- LaPd2Al3 (P6/mmm, No. 191): r2SCAN formation energy -0.88 eV atom⁻¹
- WMoSi3C5 (R3m, No. 160): PET-OMat-S (machine-learned potential) formation energy 0.18 eV atom⁻¹
- Zn6SnO8 (Fm-3m, No. 225): r2SCAN formation energy -1.54 eV atom⁻¹
- Y4Ir2AgAuC2 (I4/mmm, No. 139): vdW-DF2 formation energy -0.77 eV atom⁻¹
- NaSr2LaS4 (P2/m, No. 10): MS0 formation energy -2.18 eV atom⁻¹
- Sr2CaSe3 (P-3m1, No. 164): LDA (remark: doubtful: it includes the strain energy of another functional's geometry) formation energy -2.08 eV atom⁻¹
- Rb2VCl3F (Immm, No. 71): PBEsol (remark: not the ground state) formation energy -1.89 eV atom⁻¹
- In4I2BrCl (Cm, No. 8): r2SCAN (remark: doubtful: it includes the strain energy of another functional's geometry) formation energy -0.72 eV atom⁻¹
- TiNb2Fe2Pd (I4mm, No. 107): PBEsol formation energy -0.26 eV atom⁻¹
- Ge3Si (R3m): SCAN+rVV10 formation energy 0.01 eV atom⁻¹
- VPt2Al (Fm-3m, No. 225): r2SCAN formation energy -0.72 eV atom⁻¹
- TeSePtS6 (Cm, No. 8): r2SCAN+D3(BJ) formation energy -0.07 eV atom⁻¹